Computed values

According to HSE06, an oxygen vacancy (VO) in sinoite (disilicon dinitride oxide) (remark: further charges may be stable) has a (2+/0) defect level above the top of the valence band of 1.30 eV, a (2+/0) defect level below the bottom of the conduction band of 5.28 eV, an acceptor ionization energy (0/1-) of 5.73 eV, a (0/1-) defect level below the bottom of the conduction band of 0.86 eV, a (1-/2-) defect level above the top of the valence band of 6.44 eV and a (1-/2-) defect level below the bottom of the conduction band of 0.15 eV.
According to r2SCAN+rVV10 with HSE06 band edges, nitrogen replacing selenium (NSe) in AgAlSiSe₄ (I-4) (remark: further charges may be stable) has an acceptor ionization energy (0/1-) of 0.42 eV and a (0/1-) defect level below the bottom of the conduction band of 2.52 eV.